DFT results

r2SCAN + SOC + Boltzmann transport with a constant mean free path gives tetragonal I1 Se8 Ta2 [I422, tetragonal] (relaxed using the r2SCAN functional) (remark: not checked against measurements; without dispersion, so weakly bound layers or chains may lie too far apart) a transverse orbital magnetoresistance Δρ/ρ (averaged over three axes, with field times mean free path at 100 T nm) of 5.3 %, a transverse orbital magnetoresistance Δρ/ρ (averaged over three axes, with field times mean free path at 1000 T nm) of 57 %, a longitudinal orbital magnetoresistance Δρ/ρ (averaged over three axes, with field times mean free path at 100 T nm) of 4.7 % and a longitudinal orbital magnetoresistance Δρ/ρ (averaged over three axes, with field times mean free path at 1000 T nm) of 61 %. r2SCAN + Boltzmann transport with a constant mean free path predicts that Lu5Ge3C [P63/mcm] (r2SCAN structure) (remark: not checked against measurements) has a transverse orbital magnetoresistance Δρ/ρ (averaged over three axes, with field times mean free path at 100 T nm) of 3.0 %, a transverse orbital magnetoresistance Δρ/ρ (averaged over three axes, with field times mean free path at 1000 T nm) of 63 %, a longitudinal orbital magnetoresistance Δρ/ρ (averaged over three axes, with field times mean free path at 100 T nm) of 1.5 % and a longitudinal orbital magnetoresistance Δρ/ρ (averaged over three axes, with field times mean free path at 1000 T nm) of 23 %. HSE06 + Boltzmann transport with a constant mean free path predicts that MgRuSn4 [I4/mcm] (r2SCAN structure) (remark: not checked against measurements) has a transverse orbital magnetoresistance Δρ/ρ (averaged over three axes, with field times mean free path at 100 T nm) of 4.8 %, a transverse orbital magnetoresistance Δρ/ρ (averaged over three axes, with field times mean free path at 1000 T nm) of 130 %, a longitudinal orbital magnetoresistance Δρ/ρ (averaged over three axes, with field times mean free path at 100 T nm) of 1.8 % and a longitudinal orbital magnetoresistance Δρ/ρ (averaged over three axes, with field times mean free path at 1000 T nm) of 20 %. HSE06 + Boltzmann transport with a constant mean free path predicts that hexagonal Hf5 Ir3 [P6_3/mcm, hexagonal] (relaxed using the r2SCAN functional) (remark: not checked against measurements) has a transverse orbital magnetoresistance Δρ/ρ (averaged over three axes, with field times mean free path at 100 T nm) of 4.5 %, a transverse orbital magnetoresistance Δρ/ρ (averaged over three axes, with field times mean free path at 1000 T nm) of 95 %, a longitudinal orbital magnetoresistance Δρ/ρ (averaged over three axes, with field times mean free path at 100 T nm) of 1.9 % and a longitudinal orbital magnetoresistance Δρ/ρ (averaged over three axes, with field times mean free path at 1000 T nm) of 22 %. r2SCAN + SOC + Boltzmann transport with a constant mean free path predicts that tetragonal As1 Ni1 Rh1 [P4/nmm, tetragonal] (relaxed using the r2SCAN functional) (remark: not checked against measurements) has a transverse orbital magnetoresistance Δρ/ρ (averaged over three axes, with field times mean free path at 100 T nm) of 1.1 %, a transverse orbital magnetoresistance Δρ/ρ (averaged over three axes, with field times mean free path at 1000 T nm) of 42 %, a longitudinal orbital magnetoresistance Δρ/ρ (averaged over three axes, with field times mean free path at 100 T nm) of 1.0 % and a longitudinal orbital magnetoresistance Δρ/ρ (averaged over three axes, with field times mean free path at 1000 T nm) of 28 %. r2SCAN + SOC + Boltzmann transport with a constant mean free path gives orthorhombic Au2 Lu5 Te2 [Cmce, orthorhombic] (r²SCAN geometry, b < c < a setting) (remark: not checked against measurements; without dispersion, so weakly bound layers or chains may lie too far apart) a transverse orbital magnetoresistance Δρ/ρ (averaged over three axes, with field times mean free path at 100 T nm) of 3.1 %, a transverse orbital magnetoresistance Δρ/ρ (averaged over three axes, with field times mean free path at 1000 T nm) of 94 %, a longitudinal orbital magnetoresistance Δρ/ρ (averaged over three axes, with field times mean free path at 100 T nm) of 1.3 % and a longitudinal orbital magnetoresistance Δρ/ρ (averaged over three axes, with field times mean free path at 1000 T nm) of 25 %. r2SCAN + SOC + Boltzmann transport with a constant mean free path gives hexagonal close-packed Os (relaxed using the r2SCAN functional) (remark: not checked against measurements) a transverse orbital magnetoresistance Δρ/ρ (averaged over three axes, with field times mean free path at 100 T nm) of 0.23 %, a transverse orbital magnetoresistance Δρ/ρ (averaged over three axes, with field times mean free path at 1000 T nm) of 9.7 %, a longitudinal orbital magnetoresistance Δρ/ρ (averaged over three axes, with field times mean free path at 100 T nm) of 0.044 % and a longitudinal orbital magnetoresistance Δρ/ρ (averaged over three axes, with field times mean free path at 1000 T nm) of 2.1 %. r2SCAN + Boltzmann transport with a constant mean free path gives hexagonal In1 Ni1 Y1 [P-62m, hexagonal] (relaxed using the r2SCAN functional) (remark: not checked against measurements) a transverse orbital magnetoresistance Δρ/ρ (averaged over three axes, with field times mean free path at 100 T nm) of 2.4 %, a transverse orbital magnetoresistance Δρ/ρ (averaged over three axes, with field times mean free path at 1000 T nm) of 50 %, a longitudinal orbital magnetoresistance Δρ/ρ (averaged over three axes, with field times mean free path at 100 T nm) of 1.2 % and a longitudinal orbital magnetoresistance Δρ/ρ (averaged over three axes, with field times mean free path at 1000 T nm) of 19 %.